Task: estimate the PBE result for ordered HgSe0.5Te0.5 [P3m1] (on the lattice of Cd2SeTe).
Answer: lowest zone-centre optic mode frequency (negative when imaginary) 15.90 cm^-1

Q: What does r2SCAN give for the tungsten germanide WGe [P-6m2]?
A: The lowest zone-centre optic mode frequency (negative when imaginary) is 223.1 cm^-1.

Q: What does revTPSS give for PbSi4CGe4 [R3m] (at 6 GPa)?
A: The DOS within ~0.2 eV of E_F is 0.242 states/eV per atom.

Task: estimate the PBE result for HfV2C2Si [P3m1] (-2.4% biaxial strain in the (0001) plane).
Answer: lattice strain perpendicular to the (0001) planes 2.411 %

Task: estimate the r2SCAN result for Co2HfSi2 [I4/mmm] (+0.8% uniaxial strain along [001]).
Answer: calculated electronic band gap 0.00 eV

In experiments on Ga0.75Al0.25As (alloy, F-43m), the band gap is 1.81 eV (film, 300 K, direct, reflectivity).
Q: What does HSE06 give for ordered Ga0.75Al0.25As [R3m]?
A: The calculated direct gap E_g,dir is 1.590 eV.

In experiments on Ag3Sb (dyscrasite) at ambient pressure, the density is 9.74 g/cm³ (natural mineral).
Q: What does PBEsol give for the silver antimonide Ag3Sb [Pm-3m] (at 10 GPa)?
A: The lattice constant a is 4.095 Å, the ρ_calc is 10.77 g cm⁻³, the mean nearest-neighbour (NN) spacing is 2.895 Å, the smallest first-neighbour distance of antimony is 2.895 Å, the longest center-to-vertex distance in the Sb coordination polyhedron is 2.895 Å and the ΔV/V is -7.638 %.

Task: estimate the LAK result for BeTeO4 [I-4] (remark: without LO-TO splitting).
Answer: maximum zone-center phonon frequency (no LO-TO splitting) 848 cm^-1

Q: What does PBEsol give for Zr2WGe6 [C222] (+3% shear strain between [100] and [010])?
A: The DOS within ~0.2 eV of E_F is 0.276 states/eV per atom, the strain energy is 4.935 meV atom⁻¹ and the shearing stress is 3.229 GPa.

Q: What does PBE give for BaTiO2S [P4/mmm]?
A: The cell volume per atom is 16.4 A^3/atom.

Task: estimate the PBE result for Hf2Cr3Ru intermetallic [P63/mmc].
Answer: cell volume per atom 15.2 A^3/atom

Task: estimate the HSE06@PBE result for cubic K2ReBr6 [Fm-3m] (remark: not the ground state).
Answer: calculated electronic band gap 2.55 eV

Task: estimate the r2SCAN result for MnVAs2Br2 [Pm] (at 1.5 GPa).
Answer: DOS within ~0.2 eV of E_F 0.271 states/eV per atom, near-E_F spin polarization 50.94 % and largest atomic spin magnetic moment 3.391 Bohr magnetons

Q: What does r²SCAN+rVV10 give for tetragonal perovskite SrHfO3 (remark: doubtful: it includes the strain energy of another functional's geometry)?
A: The structural energy difference relative to the Cmcm form is 0.88 meV atom⁻¹.

Task: estimate the r2SCAN result for TiNb2MoCo8 [P-4m2] (+2% biaxial strain in the (100) plane, other dimensions held) (remark: doubtful).
Answer: calculated electronic band gap 0.00 eV

Q: What does PET-MAD-S 1.6 (machine-learned potential) give for TiNb [Cmmm] (+1% biaxial strain in the (010) plane) (remark: doubtful: it relaxed to a cell whose proportions differ from the given one's by over 8%)?
A: The strain energy is 0.749 meV atom⁻¹ and the mean biaxial stress (tension positive) is 0.744 GPa.

Q: What does PBE+D3 give for ordered Si0.5Sn0.5 [R-3m]?
A: The cell volume per atom is 27.7 A^3/atom.

Task: estimate the LDA result for ordered Cd0.625Hg0.375Te [Pm] (-1.5% biaxial strain in the (010) plane).
Answer: strain energy 3.137 meV atom⁻¹ and mean biaxial stress (tension positive) -0.930 GPa

Task: estimate the PBE result for ZnSnPAs [I212121].
Answer: calculated direct gap E_g,dir 0.172 eV

When unstrained GaSb (zincblende, F-43m) is measured, the density is 5.614 g/cm³.
Q: What does PBEsol give for zinc-blende GaSb (+2% biaxial strain in the (001) plane)?
A: The ρ_calc is 5.456 g cm⁻³, the mean nearest-neighbour (NN) spacing is 2.666 Å, the smallest first-neighbour distance of antimony is 2.666 Å, the longest center-to-vertex distance in the Sb coordination polyhedron is 2.666 Å and the lattice strain perpendicular to the (001) planes is -1.832 %.

Task: estimate the PBE+D3 result for Cs3Cl2Br [P-6m2].
Answer: effective mass of electrons 0.42 m0

Task: estimate the PBE result for Na2KSe3 [Amm2] (on the lattice of Na2KS3).
Answer: mean nearest-neighbour (NN) spacing 2.723 Å and mean radius of the first coordination shell around the selenium site 2.442 Å

Q: What does PBE give for MnFeCo2Ni4 intermetallic [Pmm2] (+2% uniaxial strain along [100])?
A: The calculated electronic band gap is 0.00 eV.

Task: estimate the r2SCAN result for the sodium platinum sulfide NaPt2S3 [R-3m].
Answer: cell volume per atom 20.6 A^3/atom

Q: What does PBEsol give for the cobalt nickel oxide CoNi5O6 [P-3m1] (remark: doubtful)?
A: The E_form is -0.63 eV/atom.

Task: estimate the PBE result for ordered Hf0.5Ti0.5Ge [Amm2] (+2% biaxial strain in the (001) plane).
Answer: DOS within ~0.2 eV of E_F 0.529 states/eV per atom, strain energy 10.30 meV atom⁻¹ and mean biaxial stress (tension positive) 4.227 GPa

Q: What does LDA give for ordered Sc0.5Al0.5N [P3m1]?
A: The calculated direct gap E_g,dir is 3.014 eV.

Task: estimate the B3LYP result for the copper gold gallium selenide CuAuGa2Se4 [I-4] (on the lattice of CuAgGa2Se4).
Answer: calculated electronic band gap 1.10 eV

Task: estimate the PBE result for Al3P2As [P3m1].
Answer: calculated electronic band gap 1.35 eV

Q: What does PBEsol give for Hf2Ag intermetallic [I4/mmm] (+1.5% biaxial strain in the (001) plane)?
A: The DOS within ~0.2 eV of E_F is 0.413 states/eV per atom, the Fermi-surface average of v_F is 4.494 10⁵ m/s, the strain energy is 3.706 meV atom⁻¹ and the mean biaxial stress (tension positive) is 1.889 GPa.

Task: estimate the PBE0 result for GaScB2N4 [Cm] (on the lattice of GaAlB2N4).
Answer: calculated electronic band gap 4.68 eV

Q: What does MACE-MPA-0+D3(BJ) (machine-learned potential) give for ordered Cd0.5Zn0.5O [P3m1] (+1% biaxial strain in the (0001) plane) (remark: without LO-TO splitting)?
A: The maximum zone-center phonon frequency (no LO-TO splitting) is 521 cm^-1.